Calculations on HfMoCN (P3m1) with r²SCAN yield a ρ_calc of 10.98 g/cm³, an average nearest-neighbor distance of 2.223 angstrom, a lattice parameter a of 3.041 angstrom, a c lattice constant of 11.35 angstrom and a ⟨d⟩ from the Hf site to its 6 NNs of 2.298 angstrom.

With vdW-DF3-opt2, we obtain for tetragonal Ag4Sr (I4/mmm, no. 139) (+1.6% biaxial strain in the (100) plane) a theoretical band gap of 0.0 eV.

Calculations on trigonal Ga2AlAs2Bi (P3m1, no. 156) with PET-OMAD-S (machine-learned potential) yield an atomic volume of 26 Å³/atom.

With r²SCAN+SOC, we obtain for Au8Zn2Al (C2/m) (-2% biaxial strain in the (100) plane) a N(E) within ~0.4 eV of EF of 0.263 states/eV per atom.

Calculations on tetragonal VTa3O8 (I-42m, no. 121) with HSE06 yield an atomic volume of 10 Å³/atom.

Calculations on KSc2NbO6 (C2/m) with r²SCAN yield a ρ_calc of 4.189 g/cm³, an average nearest-neighbor distance of 2.036 angstrom, a lattice parameter a of 12.10 angstrom, a b lattice parameter of 5.367 angstrom, a c lattice constant of 8.120 angstrom and a conventional unit-cell parameter β of 107.1 degrees.

Calculations on monoclinic AlGa5N3As3 (Cm, no. 8) with PET-MAD-S 1.6 (machine-learned potential) yield a bulk modulus B of 107 GPa.

Calculations on tetragonal CrV4Se4 (I4/m, no. 87) with PET-OMat-S (machine-learned potential) yield an atomic volume of 17 Å³/atom.